Crystal  Symmetry  System  Method  Remark  Result
diamond cubic silicon  #227  Zn at a substitutional site complexed with a Na interstitial, in its lowest form at each charge  r2SCAN  -  lowest principal value of the force dipole tensor at defect charge q = 0 (positive when it dilates the crystal) 5.2 eV; second-largest principal component of the elastic dipole tensor for charge state 0 (positive if the defect expands the lattice) 11.8 eV; largest eigenvalue of the defect force-dipole tensor at charge 0 (positive when the defect expands the lattice) 12.4 eV
wurtzite gallium(III) nitride  -  Mn interstitial, in the lowest form on its migration path  HSE06  a rival form or path lies close; the supercell may bias an open shell's anisotropy; not checked against measurements  lowest principal elastic dipole moment at charge +2 and EF = Ev (positive sign: defect expands the lattice) 12.9 eV; middle principal elastic dipole moment at charge +2, Fermi level at VBM (sign convention: positive expands the crystal) 20.1 eV; highest principal component of the elastic dipole tensor, P_max (charge state +2, Fermi level at the valence band maximum, positive for expansion of the host) 20.1 eV
wurtzite aluminum nitride  -  B-for-Al substitution complexed with an O-for-N substitution, in its lowest form at each charge  r2SCAN  not checked against measurements  lowest principal elastic dipole moment at charge +1 and EF = Ev (positive sign: defect expands the lattice) -17.0 eV; middle principal elastic dipole moment at charge +1, Fermi level at VBM (sign convention: positive expands the crystal) -10.6 eV; highest principal component of the elastic dipole tensor, P_max (charge state +1, Fermi level at the valence band maximum, positive for expansion of the host) -0.7 eV
C  Fd-3m  Ga on C's site, in its lowest form at each charge  r2SCAN  -  lowest principal elastic dipole moment at charge +1 and EF = Ev (positive sign: defect expands the lattice) 27.8 eV; middle principal elastic dipole moment at charge +1, Fermi level at VBM (sign convention: positive expands the crystal) 27.8 eV; highest principal component of the elastic dipole tensor, P_max (charge state +1, Fermi level at the valence band maximum, positive for expansion of the host) 36.5 eV
hafnia (HfO2)  #29  Mg-for-Hf substitution complexed with a Si-for-Hf substitution, in its lowest form at each charge  HSE06  the supercell may bias an open shell's anisotropy; not checked against measurements  lowest principal elastic dipole moment at charge -3 and EF = Ev (positive sign: defect expands the lattice) 3.8 eV; middle principal elastic dipole moment at charge -3, Fermi level at VBM (sign convention: positive expands the crystal) 11.3 eV; highest principal component of the elastic dipole tensor, P_max (charge state -3, Fermi level at the valence band maximum, positive for expansion of the host) 14.9 eV
IGZO (InGaZnO4)  #10  Li-for-Zn substitution complexed with a F interstitial, with its cations ordered, in its lowest form at each charge  HSE06  the supercell may bias an open shell's anisotropy; not checked against measurements  lowest principal elastic dipole moment at charge -1 and EF = Ev (positive sign: defect expands the lattice) 2.4 eV; middle principal elastic dipole moment at charge -1, Fermi level at VBM (sign convention: positive expands the crystal) 11.9 eV; highest principal component of the elastic dipole tensor, P_max (charge state -1, Fermi level at the valence band maximum, positive for expansion of the host) 13.8 eV
alpha-aluminum oxide  -  Ta-for-Al substitution, in its lowest form at each charge  DD-r²SCAN  the supercell may bias an open shell's anisotropy; not checked against measurements  lowest principal value of the force dipole tensor at defect charge q = 0 (positive when it dilates the crystal) 16.5 eV; second-largest principal component of the elastic dipole tensor for charge state 0 (positive if the defect expands the lattice) 19.6 eV; largest eigenvalue of the defect force-dipole tensor at charge 0 (positive when the defect expands the lattice) 19.6 eV
cubic indium(III) oxide  -  Rh-for-In substitution, in its lowest form at each charge  r2SCAN  the supercell may bias an open shell's anisotropy; not checked against measurements  lowest principal elastic dipole moment at charge +2 and EF = Ev (positive sign: defect expands the lattice) -6.3 eV; middle principal elastic dipole moment at charge +2, Fermi level at VBM (sign convention: positive expands the crystal) -4.4 eV; highest principal component of the elastic dipole tensor, P_max (charge state +2, Fermi level at the valence band maximum, positive for expansion of the host) -2.1 eV
monoclinic zirconium dioxide  #14  Sn-for-Zr substitution, in its lowest form at each charge  DD-r²SCAN  not checked against measurements  lowest principal elastic dipole moment at charge -2 and EF = Ev (positive sign: defect expands the lattice) 13.9 eV; middle principal elastic dipole moment at charge -2, Fermi level at VBM (sign convention: positive expands the crystal) 16.9 eV; highest principal component of the elastic dipole tensor, P_max (charge state -2, Fermi level at the valence band maximum, positive for expansion of the host) 25.4 eV
HZO (HfZrO4)  #7  S-for-O substitution, an ordered alloy, in its lowest form at each charge  DD-r²SCAN  not checked against measurements  lowest principal elastic dipole moment at charge +2 and EF = Ev (positive sign: defect expands the lattice) 7.6 eV; middle principal elastic dipole moment at charge +2, Fermi level at VBM (sign convention: positive expands the crystal) 23.7 eV; highest principal component of the elastic dipole tensor, P_max (charge state +2, Fermi level at the valence band maximum, positive for expansion of the host) 26.3 eV
α-quartz silicon dioxide  -  Y-for-Si substitution, in its lowest form at each charge  r2SCAN  not checked against measurements  lowest principal elastic dipole moment at charge -1 and EF = Ev (positive sign: defect expands the lattice) 0.5 eV; middle principal elastic dipole moment at charge -1, Fermi level at VBM (sign convention: positive expands the crystal) 6.6 eV; highest principal component of the elastic dipole tensor, P_max (charge state -1, Fermi level at the valence band maximum, positive for expansion of the host) 14.5 eV
β-silicon carbide  -  Co-for-Si substitution, in its lowest form at each charge  DD-r²SCAN  the spin is unsure; not checked against measurements  lowest principal elastic dipole moment at charge -1 and EF = Ev (positive sign: defect expands the lattice) 4.8 eV; middle principal elastic dipole moment at charge -1, Fermi level at VBM (sign convention: positive expands the crystal) 4.8 eV; highest principal component of the elastic dipole tensor, P_max (charge state -1, Fermi level at the valence band maximum, positive for expansion of the host) 7.3 eV
beta-Si3N4  P63/m  C on N's site next to interstitial O, in its lowest form at each charge  r2SCAN  not checked against measurements  lowest principal elastic dipole moment at charge +1 and EF = Ev (positive sign: defect expands the lattice) 7.5 eV; middle principal elastic dipole moment at charge +1, Fermi level at VBM (sign convention: positive expands the crystal) 23.0 eV; highest principal component of the elastic dipole tensor, P_max (charge state +1, Fermi level at the valence band maximum, positive for expansion of the host) 29.4 eV
A-lanthana  -  Al-for-La substitution complexed with a vacancy on the O sublattice, in its lowest form at each charge  HSE06  not checked against measurements  lowest principal elastic dipole moment at charge +2 and EF = Ev (positive sign: defect expands the lattice) -11.5 eV; middle principal elastic dipole moment at charge +2, Fermi level at VBM (sign convention: positive expands the crystal) -7.7 eV; highest principal component of the elastic dipole tensor, P_max (charge state +2, Fermi level at the valence band maximum, positive for expansion of the host) 5.6 eV
monoclinic gallium(III) oxide  -  Cl-for-O substitution, in its lowest form at each charge  r2SCAN  not checked against measurements  lowest principal elastic dipole moment at charge +1 and EF = Ev (positive sign: defect expands the lattice) 8.5 eV; middle principal elastic dipole moment at charge +1, Fermi level at VBM (sign convention: positive expands the crystal) 11.0 eV; highest principal component of the elastic dipole tensor, P_max (charge state +1, Fermi level at the valence band maximum, positive for expansion of the host) 14.8 eV
3C-gallium(III) phosphide  -  O-for-P substitution complexed with a vacancy on the Ga sublattice, in its lowest form at each charge  DD-r²SCAN  not checked against measurements  lowest principal elastic dipole moment at charge -1 and EF = Ev (positive sign: defect expands the lattice) -19.2 eV; middle principal elastic dipole moment at charge -1, Fermi level at VBM (sign convention: positive expands the crystal) -13.7 eV; highest principal component of the elastic dipole tensor, P_max (charge state -1, Fermi level at the valence band maximum, positive for expansion of the host) -5.0 eV